First-principles data

* body-centered cubic K (111) surface, thickness t = 7.5 Å: DFT (PBE) (remark: doubtful) density of electronic states g(E) within roughly 0.2 eV on either side of the Fermi level 0.749 states/eV per atom
* FeB-type TiSi (010) surface, thickness t = 3.6 Å: DFT-LDA density of electronic states g(E) within roughly 0.2 eV on either side of the Fermi level 0.901 states/eV per atom
* orthorhombic PtSi (001) surface in #62, thickness t = 9.0 Å: DFT (PBE) density of electronic states g(E) within roughly 0.2 eV on either side of the Fermi level 0.450 states/eV per atom
* Al1 Ge1 Na1 (100) surface in #129, thickness t = 8.4 Å: RPBE (remark: doubtful) density of electronic states g(E) within roughly 0.2 eV on either side of the Fermi level 0.124 states/eV per atom
* Pb1 Sn1 (110) surface in #51, thickness t = 11.8 Å: WC density of electronic states g(E) within roughly 0.2 eV on either side of the Fermi level 0.571 states/eV per atom
* Ni1 Zr1, slab cut parallel to the (001) plane, film thickness ~8 Å: r2SCAN meta-GGA density of electronic states g(E) within roughly 0.2 eV on either side of the Fermi level 0.853 states/eV per atom
* Cu3 Ni2 (001) surface in #12, thickness t = 12.1 Å: r2SCAN meta-GGA (remark: doubtful) density of electronic states g(E) within roughly 0.2 eV on either side of the Fermi level 0.847 states/eV per atom
* Cu2 Mo1 Ti1 (010) surface in #31, thickness t = 9.6 Å: DFT (PBE) density of electronic states g(E) within roughly 0.2 eV on either side of the Fermi level 0.883 states/eV per atom